Calculated properties

crystal & case & functional & remark & result \\
\hline
a bilayer of α-In2Se3-type Ga2Te3 (fourfold side up) on α-In2Se3-type Ga2Te3 (fourfold side down) in AbBcA AbCcA stacking & sites lettered from the bottom, anions in capitals & optB86b-vdW & not checked against measurements; rough, as the gap is nearly or fully closed; a layer's own planes slip at some shifts, so it may keep its form only by symmetry; sensitive to the choice of valence shells & interlayer spacing between the facing atomic planes 4.050 Å \\
parallel bilayer of H-WTe2 on ZrS2 in AbC AbA stacking & stacking order: bottom → top, anions: uppercase, in-plane lattices: strained to match & optB86b-vdW & not checked against measurements; rough, as the gap is nearly or fully closed; sensitive to the choice of valence shells & interlayer spacing between the facing atomic planes 3.103 Å \\
parallel bilayer of H-WTe2 on HfS2 in AbC AbA stacking & stacking order: bottom → top, anions: uppercase, in-plane lattices: strained to match & r²SCAN+rVV10 & not checked against measurements; rough, as the gap is nearly or fully closed & interlayer spacing between the facing atomic planes 3.290 Å; electrostatic potential step (vacuum above minus below) 285.9 mV; interlayer shear mode of rigid layers 13.8 cm-1; interlayer breathing mode of rigid layers 26.1 cm-1; electron transfer from the lower layer to the upper -7.96 ×10¹² cm⁻² \\
bilayer van der Waals heterostructure of MgBr2 on HfSe2 with parallel AbC AbC stacking & stacking order: bottom → top, anions: uppercase, in-plane lattices: strained to match & DFT-LDA & not checked against measurements & interlayer spacing between the facing atomic planes 3.044 Å; electrostatic potential step (vacuum above minus below) 158.7 mV; interlayer shear mode of rigid layers 15.7 cm-1; interlayer breathing mode of rigid layers 30.8 cm-1 \\
parallel bilayer of GaSe-type AlS on GaS in AbbA BccB stacking & stacking order: bottom → top, anions: uppercase, in-plane lattices: strained to match & optB86b-vdW & not checked against measurements & interlayer spacing between the facing atomic planes 3.155 Å; electrostatic potential step (vacuum above minus below) 24.5 mV; interlayer shear mode of rigid layers 18.3 cm-1; interlayer breathing mode of rigid layers 35.9 cm-1 \\
a bilayer of α-In2Se3-type Al2Te3 (fourfold side down) in AbBcA BcCaB stacking & sites lettered from the bottom, anions in capitals & rev-vdW-DF2 & not checked against measurements; rough, as the gap is nearly or fully closed; sensitive to the choice of valence shells & interlayer spacing between the facing atomic planes 3.388 Å \\
a bilayer of PtSSe (S-Pt-Se from the bottom) on PtS2 in AbC AbC stacking & sites lettered from the bottom, anions in capitals, strained to a common lattice & DFT-LDA & not checked against measurements & interlayer spacing between the facing atomic planes 2.151 Å; electrostatic potential step (vacuum above minus below) 639.7 mV; interlayer shear mode of rigid layers 41.2 cm-1; interlayer breathing mode of rigid layers 41.8 cm-1 \\
bilayer of α-In2Se3-type In2Te3 (fourfold side down) in AbBcA BcCaB stacking & sites labeled bottom to top, uppercase for anions and lowercase for cations & optB86b-vdW & not checked against measurements; rough, as the gap is nearly or fully closed; a layer's own planes slip at some shifts, so it may keep its form only by symmetry; sensitive to the choice of valence shells & interlayer spacing between the facing atomic planes 3.030 Å \\
bilayer of GaSe-type GaInS2 (S-Ga-In-S from the bottom) on SnSe2 in AbC AccA stacking & stacking order: bottom → top, anions: uppercase, in-plane lattices: strained to match & optB86b-vdW & not checked against measurements; sensitive to the choice of valence shells & interlayer spacing between the facing atomic planes 3.111 Å \\
bilayer of boron phosphide on MoSSe (S-Mo-Se from the bottom) in AbA Ba stacking & stacking order: bottom → top, anions: uppercase, in-plane lattices: strained to match & DFT-LDA & not checked against measurements & interlayer spacing between the facing atomic planes 3.452 Å; electrostatic potential step (vacuum above minus below) 830.1 mV; interlayer shear mode of rigid layers 13.4 cm-1; interlayer breathing mode of rigid layers 51.0 cm-1 \\
a parallel bilayer of WSi2N4 in AbBcBbA BcCaCcB stacking & at -4% biaxial strain, sites lettered from the bottom, anions in capitals & DFT-LDA & not checked against measurements & interlayer spacing between the facing atomic planes 3.017 Å; electrostatic potential step (vacuum above minus below) 82.6 mV; interlayer shear mode of rigid layers 11.9 cm-1; interlayer breathing mode of rigid layers 22.2 cm-1; mean electrostatic potential at the upper layer's atoms minus the lower's 80.0 mV \\
bilayer of GaSe-type Ga2SSe (S-Ga-Ga-Se from the bottom) in AbbA CbbC stacking & sites labeled bottom to top, uppercase for anions and lowercase for cations & r²SCAN+rVV10 & - & interlayer spacing between the facing atomic planes 3.251 Å; interlayer shear mode of rigid layers 13.9 cm-1; interlayer breathing mode of rigid layers 25.3 cm-1 \\
bilayer of GaSe-type GaInS2 (S-In-Ga-S from the bottom) on SnS2 in AbC AccA stacking & stacking order: bottom → top, anions: uppercase, in-plane lattices: strained to match & r²SCAN+rVV10 & not checked against measurements & interlayer spacing between the facing atomic planes 3.074 Å; electrostatic potential step (vacuum above minus below) 448.9 mV; interlayer shear mode of rigid layers 16.8 cm-1; interlayer breathing mode of rigid layers 30.3 cm-1; electron transfer from the lower layer to the upper -0.81 ×10¹² cm⁻² \\
a bilayer of MoSiGeN4 (N-Si-N-Mo-N-Ge-N from the bottom) on MoSiGeN4 (N-Ge-N-Mo-N-Si-N from the bottom) in AbBcBbA BaAcAaB stacking & sites lettered from the bottom, anions in capitals & rev-vdW-DF2 & not checked against measurements & interlayer spacing between the facing atomic planes 2.854 Å; interlayer shear mode of rigid layers 24.4 cm-1; interlayer breathing mode of rigid layers 31.7 cm-1 \\
SnSSe (Se-Sn-S upward) on SnS2, AbC AcB stacked heterobilayer & stacking order: bottom → top, anions: uppercase, in-plane lattices: strained to match & rev-vdW-DF2 & not checked against measurements; sensitive to the choice of valence shells & interlayer spacing between the facing atomic planes 2.951 Å \\